DFT results

Compound; System; Theory; Remark; log10 of the site-normalised net rate (s⁻¹) at 150 °C, parallel reactions not considered; log10 of the site-normalised net rate (s⁻¹) at 250 °C, parallel reactions not considered; log10 of the site-normalised net rate (s⁻¹) at 350 °C, parallel reactions not considered
methylated a-SiO2 slab modeling SiOCH, bearing 2.8 Si-CH3 groups and 1.4 OH groups per nm²; "reaction C-H* + RuO4 → C-(RuO4·H)* at a full inhibitor layer of butanoic acid (bound by nPrCOOH + OH* → C4H7O2* + H2O; 0.7 per nm²), 10 Pa gas pressure, 1.45 nm² cell"; transition-state theory on r2SCAN+rVV10; "not checked against measurements; one patch of a glass that a learned potential made; the slab may have a lower form; with estimated vibrations"; -9.1; -7.3; -6.6
clean TiN(100); "reaction Ru(EtCp)(dmpd) → Ru(EtCp)* + dmpd* (Ru(EtCp)(dmpd) = (2,4-dimethylpentadienyl)(ethylcyclopentadienyl)ruthenium) at a full inhibitor layer of butylphosphonic acid (bound by BuPO3H2 → PC4H10O3* + ½ H2; 5.6 per nm²), less one molecule per cell,, 10 Pa gas pressure, 1.78 nm² cell"; transition-state theory on optB88-vdW//r2SCAN+rVV10; "not checked against measurements; a surface atom is drawn up, over an unknown barrier; from a constrained structure, not a true saddle; its electronic state is in doubt; the final products' energy is unknown; with estimated vibrations"; -85.7; -69.6; -58.7